Calculated properties

HSE06 (relaxed in HSE06) predicts that nitrogen incorporated in place of oxygen in a low-density amorphous InGaZnO$_4$ network (mass density 5.24 g/cm³) (at an O site with original Zn–O bonds of 1.99 and 2.00 Å and In–O bonds of 2.05 and 2.16 Å) (remark: a learned potential made the glass; not checked against measurements, and a related check on crystals missed; one site in one model) has a ΔE for filling V_O with ½N$_2$ (q = 0 → -1, E$_F$ = E$_{CBM}$, negative if favorable) of 0.53 eV and a ΔE for filling V_O with ½N$_2$ (q = +2 → -1, E$_F$ = E$_{CBM}$, negative if favorable) of -0.01 eV.